Simulation summary

We ran r2SCAN ΔSCF on an N atom (bonded to 6 Ta at 2.17 to 2.30 Å; 3.1 Å from the defect's centre; 2.2 Å into the electrode from the electrode's other outer plane) at an N vacancy (4.4 Å into the electrode from the electrode's outer plane) in a stack of amorphous HfO2 between TaN(001) electrodes with 4.8 more O per nm² (remark: atoms' shifts narrowly missed their lab check; one small model of the interface; the stack has a lower, rebuilt form) and found that its N 1s XPS peak position in binding energy (E_F = 0, calibrated to one measured peak) is 398.08 eV and its N 1s binding energy shift with respect to the average peak position within the electrode without the defect is 0.06 eV.

When the H interstitial near the interfaces of a HfO₂/SiO₂/Si(110) gate stack (0.1 Å into the Si from interface 1, the upper (110) face of Si against SiO2, bonded to 1 O at charge +1, bonded to 1 Si at charge -1) is calculated with TASK (remark: one site in one model; a metastable level in HSE06; its rebonding leaves an atom further out short of a bond; the same calculation in HSE06 missed its lab check), the trap energy E_T − E_V for the 0/-1 transition, referenced to the Si valence band is 0.68 eV.

We ran LAK on r2SCAN geometries on an O atom (bonded to 3 In and 1 Zn at 1.95 to 2.44 Å) in amorphous In-Ga-Zn oxide (In:Ga:Zn = 5:1:6) (defect-free, quenched sample 7) (remark: such values missed their lab check; a learned potential made the glass) and found that its C_Q(¹⁷O) is 3.75 MHz.

We ran DD-r2SCAN on a Ta dopant on a Ga site in GaP (net spin 0 μB at charge +2 and 1 μB at charge +1) and found that its generalised configuration coordinate offset ΔQ between the +2 and +1 charge states is 1.18 amu^½ Å and its maximum atomic displacement between charge states +2 and +1 is 0.04 Å.

When the band of the bend of CH bonded to two C and Co (mixed with the C-C stretch of CH bonded to two C and Co; the highest in wavenumber of 6 such; 2 modes per cell) at the reacting site after the step CoCp(CO)2 → Co(C5H5)(CO)* + CO* on bare Rh(111) surface (1.0 nm² cell) is calculated with rev-vdW-DF2 (remark: such values missed their lab check in r2SCAN+rVV10; the product may have lower forms), the mean harmonic wavenumber weighted by IR intensity is 1402 cm-1.

We ran PBE0-D3(BJ)/SMD//B3LYP-D4 on the aqueous cleavage of the Si-O bond of SiF3-OH by H3PO4 with H3O⁺ (3 further explicit waters, etchant at 1 mol/L, its parts already together, associative path) (remark: this method missed its lab check; the change with temperature is unreliable) and found that its lg(k/s⁻¹) per bond from Eyring theory at 80 °C and c(preassociated etchant) = 1 mol/L is 2.8 and its lg(k/s⁻¹) per bond from Eyring theory at 160 °C and c(preassociated etchant) = 1 mol/L is 2.7.

We ran ωB97M-V//ωB97X-D3(BJ) on the gas-phase ion-pair formation e⁻ + SeH(NMe2) → SeH⁻ + NMe2⁺ (rearranged) + e⁻ (remark: not checked against measurements) and found that its E_th (thermochemical, 0 K) is 5.65 eV.

When cleavage through a sheet of In on Ga sites in the (10-10) plane of GaN (P63mc) (wurtzite structure, 1.51 In per nm² or 1 per 4 primitive cells of the plane, neutral cell, cut between atomic planes 1.84 Å apart, with Ga and N outermost on both sides) is calculated with DFT (r2SCAN), the traction at a rigid opening displacement of 0.25 Å is 31.7 GPa, the traction at a rigid opening displacement of 0.45 Å is 36.5 GPa, the traction at a rigid opening displacement of 0.65 Å is 34.2 GPa, the traction at a rigid opening displacement of 0.9 Å is 27.5 GPa, the traction at a rigid opening displacement of 1.4 Å is 14.4 GPa and the traction at a rigid opening displacement of 2.2 Å is 4.35 GPa.

We ran rev-vdW-DF2 on an ordered monolayer of the carboxylic acid C7H6O2 (R-COOH → RCOO* + ½ H2, R = phenyl) on bare ZrN(100) (3.82 molecules per nm², 2 per cell) (remark: not checked against measurements) and found that its grafting energy per molecule from the vapour onto the ungrafted surface (favourable when negative) is -3.26 eV, its area-normalised energy of reaction between the uncoated substrate and the vapour (negative when exothermic) is -12.4 eV/nm² and its work function of the bare surface is 2.73 eV.

When the C interstitial near the SiO₂/4H-SiC(11̄00) interface (0.9 Å into the 4H-SiC from interface 1, bonded to 3 C at charge +2, bonded to 3 C + 1 Si at charge -2) is calculated with hybrid DFT (HSE06) (remark: one site in one model; includes a wider rearrangement of the stack; the defect moves or rebonds away from this site; this method missed its lab check), the thermodynamic charge-state transition energy (+1/0) measured from the valence band top of amorphous SiO₂ is 3.73 eV, the depth of the (+1/0) defect level below the conduction band edge of amorphous SiO₂ is 3.74 eV, the thermodynamic transition level ε(0/-1) relative to the 4H-SiC valence band maximum is 2.93 eV, the E_C − ε(0/-1) of 4H-SiC is 0.20 eV, the thermodynamic charge-state transition energy (0/-1) measured from the valence band top of amorphous SiO₂ is 5.08 eV and the depth of the (0/-1) defect level below the conduction band edge of amorphous SiO₂ is 2.39 eV.

We ran r2SCAN+rVV10 on rev-vdW-DF2 geometries on an ordered monolayer of the carboxylic acid C12H22O2 (R-COOH → RCOO* + ½ H2, R = undec-10-enyl) on pristine Ru(0001) (4.54 molecules per nm², 2 per cell) (remark: not checked against measurements) and found that its grafting energy per molecule from the vapour onto the ungrafted surface (favourable when negative) is -2.34 eV and its work function of the bare surface is 5.16 eV.

We ran RPBE on Si diffusion along the Σ5 (001) twist grain boundary in bcc W (remark: the same calculation in r2SCAN missed its lab check) and found that its diffusion barrier of the Si interstitial or interstitialcy along [310] is 1.73 eV and its diffusion barrier of the Si interstitial or interstitialcy along [1̄30] is 1.73 eV.

We ran DFT (PBEsol) on Cl substituting for Cu at the coincidence interface of Al-terminated θ-CuAl₂(001) with O-terminated α-quartz SiO₂(0001) (one solute atom per 1.08 nm², matched at 3:5 surface cells, rotated by 15°, SiO2 strained by 3.5% and -0.4%) (remark: not checked against measurements; an idealized interface, with no sites tried inside the SiO2; the partner has distorted; a lower structure may exist; the solute relaxes over 1 Å off that site) and found that its segregation energy from its most stable form, off the lattice sites beside an empty Cu site, in bulk CuAl2 (negative if bound) (most stable site) is -3.08 eV.

When an In atom (bonded to 5 O; to 6 O without the defect; 3.97 Å from the defect) at an O vacancy holding two H (charge 0; as two H on metals; the missing O was bonded to 1 In, 2 Ga and 1 Zn; nearest metals Ga at 2.0 Å, Ga at 2.2 Å, In at 2.3 Å, Zn at 2.8 Å and Ga at 3.4 Å) in amorphous In-Ga-Zn-O (In:Ga:Zn = 2:3:1) is calculated with HSE06 on r2SCAN geometries (remark: such values missed their lab check, which had only other elements; a learned potential made the glass; the sign means little, as η is near 1), the quadrupole coupling constant C_Q of ¹¹⁵In is 308 MHz.

When V_O+S near the SiO₂/Si₀.₇₅Ge₀.₂₅(001) interface, with the Si₀.₇₅Ge₀.₂₅ strained to Si (0.3 Å into the Si0.75Ge0.25 from interface 1) is calculated with HISS (remark: one site in one model; shallow levels aren't counted), the stable charge from the valence band maximum to the conduction band minimum of Si₀.₇₅Ge₀.₂₅ is 0.00 e.

We ran ωB97M(2) with measured sublimation enthalpies and rev-vdW-DF2's formation energy of the solid on the reaction Co(iPr-amd)2(g) + 2 SiH2Cl2(g) → CoSi2(s) + 2 CH3CH(CH3)NCCH2(g) + 2 CH3CN(g) + C2H4(g) + 3 H2(g) + 4 HCl(g) (iPr-amd: N,N'-diisopropylacetamidinate) (remark: the same calculation in ωB97M-V missed its lab check) and found that its enthalpy of reaction at 298 K is 7.53 eV.